First-principles data

At the PBE level, CdZnSSe in #156 shows a lowest optical phonon at the zone centre (negative if imaginary) of 45.47 cm⁻¹.

At the PBE level, KMgSb in P4/nmm (-1% biaxial strain in the (001) plane) shows a strain normal to the (001) plane of 0.764 %.

At the PET-OMAD-S (machine-learned potential) level, MgZnGe₂O₆ in #146 (lattice parameters set to MgZnSn₂O₆ values) shows a bulk modulus of 32 GPa.

At the PBE level, CrFe₄B₂Si in #140 (at p = 10 GPa) shows a density of states within about 0.4 eV of the Fermi level of 0.928 states/eV per atom, a spin polarisation near the Fermi level of -15.89 % and a largest spin moment on one atom of 1.171 μB.